Calculated properties

| Compound | Space group | Case | Theory | Result |
|---|---|---|---|---|
| YGe3 | Cmcm | at 4 GPa | r²SCAN+D3(BJ)-ATM | density of states N(E) averaged over approximately E_F ± 0.2 eV 0.274 states/eV per atom |
| Sn2GeSiO8 | I-4 | on the lattice of Ti2GeSiO8 | r²SCAN | ⟨d_NN⟩ 1.746 angstrom |
| La₂CuO₄ | Cmce | - | vdW-DF | density of states N(E) averaged over approximately E_F ± 0.4 eV 0.158 states/eV per atom |
| SrNb₂O₅ | Cmmm | - | GGA-PBEsol | isotropic aggregate V_S 4.174 km/s; elastic-constant Debye temperature T_D 600.8 K |